{"formula": "gas-phase dissociation Hf(OiPr)2 → Hf(OiPr) + OiPr", "xc": "r2SCAN-D4//ωB97X-D3(BJ)", "remark": "not checked against measurements", "BDE at 0 K [eV]": 4.93}
{"formula": "OsAl", "sg": "Pm-3m, #221", "case": "H bound to the Al vacancy, H adjacent to 1 Os and 3 Al, one Os_Al antisite formed by Os vacating its own site", "xc": "RPBE on rescaled r2SCAN geometries", "remark": "not checked against measurements; the lone vacancy reconstructs, with one Os atom moved from its own site to a site of Al", "E_b of interstitial H to the vacancy (no ZPE, E_b > 0 for attraction) [eV]": 0.85, "E_b(H–vacancy) for interstitial H (positive = bound, incl. r²SCAN ZPE) [eV]": 0.89}
{"formula": "perovskite SrTiO3/BaTiO3 (110) superlattice", "case": "1 and 1 cation planes in turn, stress-free, space group Pm, pseudocubic axes a ≤ b, single domain at 0 K and fixed strain", "xc": "r2SCAN+rVV10 with PBEsol's Born charges and ε∞", "remark": "this method missed its lab check; the cell is polar, so this may be a frozen ferroelectric's response; omits the quantum motion that keeps real SrTiO3 non-polar", "mean static dielectric constant ε_0": 158, "static dielectric constant perpendicular to the layers": 62.8, "static relative permittivity along the a axis": 82.7, "static relative permittivity along the b axis": 82.7, "c-axis static κ": 310}
{"formula": "amorphous InGaZnO4 of low density (5.53 g/cm³)", "case": "O atom (bonded to 1 In, 1 Ga and 1 Zn; 3.21 Å from the defect) at interstitial H (charge +1; as a hydroxyl; nearest metals Ga at 2.4 Å, In at 2.7 Å, Ga at 2.8 Å, Zn at 2.9 Å and In at 3.5 Å)", "xc": "r2SCAN", "remark": "not checked against measurements; a learned potential made the glass; without the cell's charged background, about 0.2 eV higher per unit of positive charge; with the core hole its sign may differ", "initial-state O 1s binding energy relative to the average for oxygen in the defect-free film [eV]": 0.08, "ΔE_B(O 1s, initial state) with respect to the same site in the defect-free cell [eV]": 0.02}
{"formula": "amorphous Al2O3 surface bearing 7.2 OH groups per nm²", "case": "reaction O-H* + MoO2Br2 → O-MoO2Br* + HBr at a full inhibitor layer of aniline (bound by aniline + OH* → C6H6N* + H2O; 4.5 per nm²), in-plane cell area 1.11 nm², pressure of the gas 10 Pa", "xc": "transition-state theory on rev-vdW-DF2//r2SCAN+rVV10", "remark": "not checked against measurements; from a constrained structure, not a true saddle; one patch of a glass that a learned potential made; the slab has a lower form; the top may be a constrained point on the way into the layer; with estimated vibrations", "log10 of the rate constant from the adsorbed state in s⁻¹ at 400 °C": -1.6}
{"formula": "β-Si3N4(0001) with 6.0 NH2 and 6.0 NH per nm²", "case": "band of the N-H stretch of hydrogen-bonded NH2 bonded to two Si (the lower in wavenumber of 2 such; one mode per cell) at the reacting site before the step N-MoF5* + NH3 → N-MoF4(NH2)* + HF (earlier: MoF6 binds at N-H and loses F as HF; one surface proton had also moved), 1.5 nm² cell", "xc": "r2SCAN+rVV10", "remark": "such values missed their lab check in r2SCAN+rVV10; rough for a hydrogen-bonded group", "anharmonicity-corrected wavenumber (Morse model) [cm-1]": 2693}
{"formula": "monoclinic HfO2", "sg": "P21/c", "case": "interstitial Ti", "xc": "r2SCAN", "remark": "this charge state isn't settled", "nearest-neighbour distance d_NN of Ti (neighbour: O), charge +2 [angstrom]": 1.93, "nearest-neighbour distance d_NN of Ti (neighbour: O), charge 0 [angstrom]": 2.04}
{"formula": "gas-phase reaction SeHMe → Se + CH4", "xc": "r2SCAN-D4//PBE0-D3(BJ)", "remark": "not checked against measurements", "reaction enthalpy change, ΔH_rxn (298 K) [kJ mol⁻¹]": 145.7}
{"formula": "Cu2O(100) with bridging OH at an areal density of 5.6/nm², standing in for copper's native oxide", "case": "HfCl4 adsorbed on a full inhibitor layer of (dimethylamino)trimethylsilane (bound by SiMe3(NMe2) + H* → SiC3H9* + C2H7N; 2.8 per nm²), lateral cell area: 1.43 nm²", "xc": "transition-state theory on HSE06-D3(BJ)//r2SCAN+rVV10", "remark": "not checked against measurements; with estimated vibrations", "common logarithm of k_des in s⁻¹ for the molecularly adsorbed species leaving intact at 150 °C": 12.0, "common logarithm of k_des in s⁻¹ for the molecularly adsorbed species leaving intact at 250 °C": 12.9}
{"formula": "NH3 adsorbed on Si-terminated C54-TiSi2(111)", "xc": "optB88-vdW//rev-vdW-DF2", "remark": "the same calculation in rev-vdW-DF2 missed its lab check", "adsorbate binding energy (negative = attractive) [eV]": -0.69}
{"formula": "isolated Cu adatom on Cu(100) with 0.25 ML of Zr substituted into the surface layer", "xc": "transition-state theory on PBEsol with r2SCAN+rVV10's prefactor", "remark": "not checked against measurements; the adatom is metastable, as it's lower once it enters or rearranges the surface; the adatom is partly embedded, or the surface buckles under it; the added element's arrangement is assumed", "rate constant k_hop(25 °C) per path, easiest direction [s⁻¹]": 210, "rate constant k_hop(100 °C) per path, easiest direction [s⁻¹]": 27000, "rate constant k_hop(250 °C) per path, easiest direction [s⁻¹]": 7e+06, "rate constant k_hop(400 °C) per path, easiest direction [s⁻¹]": 1.5e+08}
{"formula": "calcium- and titanium-codoped wurtzite GaN, with 8.33% and 8.33% of cation sites occupied, respectively", "case": "(0001) growth plane, +2% biaxial strain, disorder represented by a single quasi-random Ga40Ca4Ti4N48 supercell", "xc": "r2SCAN+rVV10", "remark": "not checked against measurements", "unit-cell dimension a [angstrom]": 3.304, "unit-cell dimension along the c axis [angstrom]": 5.130}
{"formula": "4H-SiC", "case": "F-vacancy pair (F(C)–V(Si)), 4H polytype, charge -2, spin 1/2, on the hexagonal site of Si and the quasi-cubic site of C, about C1 symmetry, nucleus: Si with 4 C at 1.83 to 1.91 Å, 1.83 Å from the atom with the most spin", "xc": "HSE06", "∫(ρ↑ − ρ↓) dV over the atom's Voronoi cell [electrons]": 0.007, "s-orbital spin population in the atom's PAW sphere [electrons]": -0.004, "net p-electron spin within the atom's projector augmented-wave sphere [electrons]": -0.008, "atomic d spin population ρ_d (PAW sphere) [electrons]": 0.010}
{"formula": "La2Si2O7 with an amorphous structure", "case": "reaction Si-O + H2O → Si-OH + H-O of one molecule with one Si-O bond, at one 1.64 Å bond picked as typical, with the attacked Si bonded to 4 O, and the leaving O to 1 Si and 2 La at angles of 95° and 118° to the bond, before the molecule comes", "xc": "r2SCAN+rVV10", "remark": "a learned potential made the glass", "partial charge of the attacked silicon from Bader analysis [e]": 3.22, "atoms-in-molecules (AIM) net charge of the leaving oxygen [e]": -1.51}
{"formula": "bare Ru(0001)", "case": "reaction [C2F3O2]* + Ru(tmm)(CO)3 → [C2F3O2]Ru(tmm)(CO)2* + CO (Ru(tmm)(CO)3 = tricarbonyl(trimethylenemethane)ruthenium) at a full inhibitor layer of CF3COOH (bound by CF3COOH → C2O2F3* + ½ H2; 6.3 per nm²), 1.57 nm² cell, gas at 10 Pa", "xc": "transition-state theory on optB88-vdW//r2SCAN+rVV10", "remark": "not checked against measurements; a higher saddle may lie on the way; a spectator ligand has slipped on or left its metal; with estimated vibrations", "Arrhenius activation energy of the surface reaction starting from the adsorbed state at 250 °C [eV]": 2.93, "log10 of the rate constant from the adsorbed state in s⁻¹ at 250 °C": -15.7, "log10 of the rate constant of the reverse reaction in s⁻¹ at 250 °C": 7.6, "lg of the reactive collision probability at the surface at 250 °C": -30.1}
{"formula": "substrate-free 1L 2H-WSe2 with one Co adatom", "xc": "HSE06", "remark": "the carrier is lower when delocalised; such values missed their lab check", "acceptor level (1−/0) above E_v [eV]": 2.39, "acceptor level (1−/0) below E_c [eV]": -0.31, "ε(0/-1) vs. vacuum [eV]": -3.09}
{"formula": "reaction Ir(cod)Cp(g) + 5/4 CH3CH2OH(g) → Ir(s) + 13/8 cod(g) + 5/4 CH3CHO(g)", "case": "cod: 1,5-cyclooctadiene", "xc": "rev-vdW-DF2", "remark": "this method missed its lab check, putting depositions too far uphill", "electronic contribution to the reaction energy [eV]": 0.07, "Gibbs reaction energy at 200 °C, all gases at 1 bar each [eV]": -0.62, "Gibbs reaction energy at 300 °C, all gases at 1 bar each [eV]": -0.75, "Gibbs reaction energy at 400 °C, all gases at 1 bar each [eV]": -0.88}
{"formula": "O vacancy in the vicinity of the a-InGaZnO4/a-HfO2 interface", "case": "1.5 Å into the amorphous HfO2 from interface 2, total charge +1, reaction: H in the O vacancy → the vacancy + H on a nearby anion", "xc": "HSE06 + transition-state theory with a kT/h prefactor", "remark": "one path at one site in one model; not checked against measurements", "log10 of the forward rate constant (s⁻¹) from the ZPE-corrected barrier at 125 °C": 0.2, "log10 of the forward rate constant (s⁻¹) from the ZPE-corrected barrier at 400 °C": 5.6, "base-10 logarithm of the reverse rate constant (s⁻¹) including zero-point energy at 125 °C": 3.6, "base-10 logarithm of the reverse rate constant (s⁻¹) including zero-point energy at 400 °C": 7.6}
{"formula": "monoclinic (P21/c) ZrO2 with Ce on 6.25% of the cation sites", "case": "clamped to the polar phase's (001) plane at -2% biaxial strain, in its own lowest orientation, one quasi-random Zr30Ce2O64 cell", "xc": "r2SCAN+rVV10", "remark": "not checked against measurements", "mean static dielectric constant at fixed strain": 19.7, "static permittivity normal to the film at fixed strain, with its long axis along the film's normal and its twofold axis in the film's plane": 16.9, "mean high-frequency relative permittivity": 5.03, "minimum principal value of the static relative permittivity tensor at fixed strain": 16.7, "intermediate principal static dielectric constant at constant strain": 20.6, "highest principal static k value at fixed strain": 21.7}
{"formula": "amorphous mixed oxide of indium, gallium and zinc in the atomic proportions 3:1:1", "case": "Ga atom (bonded to 4 O; 3.40 Å from the defect) at an O vacancy (charge 0; the missing O was bonded to 3 In and 1 Ga; nearest metals In at 2.1 Å, In at 2.1 Å, Ga at 2.2 Å, In at 2.4 Å and In at 2.6 Å)", "xc": "r2SCAN", "remark": "such values missed their lab check; a learned potential made the glass; it may ionize in a larger cell", "⁷¹Ga QCC (C_Q) [MHz]": 34.6, "electric field gradient asymmetry parameter": 0.41}
{"formula": "densified amorphous SiO2", "case": "reaction Si-O + HF → Si-F + H-O of one molecule with one Si-O bond, at one 1.63 Å bond picked as typical, with the attacked Si bonded to 4 O, and the leaving O to 2 Si at an angle of 131° to the bond, before the molecule comes", "xc": "r2SCAN+rVV10", "remark": "the glass is a bond-switching model", "partial charge of the attacked silicon from Bader analysis [e]": 3.26, "atoms-in-molecules (AIM) net charge of the leaving oxygen [e]": -1.63}
{"formula": "gas-phase dissociative ionization e⁻ + AuMe(CO) → Au(CO)⁺ + CH3 + 2 e⁻", "xc": "r2SCAN-D4//ωB97X-D3(BJ)", "remark": "not checked against measurements", "0 K thermochemical threshold energy [eV]": 11.20}
{"formula": "diamond cubic Si", "sg": "Fd-3m", "case": "Ge on Si's site next to interstitial Si, charge -1, spin 1/2, about Cs symmetry, nucleus: Si with 4 Si at 2.35 to 2.37 Å, 5.24 Å from the atom with the most spin, mean of 2 alike", "xc": "HSE06", "remark": "probably depends on the cell's size; sensitive to the k-mesh; rough, as it's sensitive to the k-mesh; the isotropic part lacks core polarization", "isotropic hyperfine interaction with the ²⁹Si nucleus [MHz]": -6.32, "²⁹Si anisotropic hyperfine parameter b (with A∥ = a + 2b) [MHz]": -1.61}
{"formula": "isolated neutral Se–Ru diatomic system", "case": "lowest potential curve found, separated-atom asymptote set to zero", "xc": "scalar-relativistic r2SCAN", "remark": "not checked against measurements", "V(r = 0.3 Å) [eV]": 9309.0, "V(r = 0.35 Å) [eV]": 6205.5, "V(r = 0.4 Å) [eV]": 4338.8, "V(r = 0.45 Å) [eV]": 3143.8, "V(r = 0.5 Å) [eV]": 2243.4, "V(r = 0.6 Å) [eV]": 1197.9}